DFT results

| crystal | case | functional | r(Ga–O_leaving) [Å] |
|---|---|---|---|
| the intermediate in the aqueous cleavage of the Ga-O bond of GaCl2(H2O)-OGa(OH)2(H2O) (a cluster model of Ga2O3) by HCl | 3 further explicit waters, etchant at 1 mol/L, its parts already together, a path on which the metal first binds the new group; at this point: with the bond whole and a new group other than water on the metal | B3LYP-D4/C-PCM | 1.889 |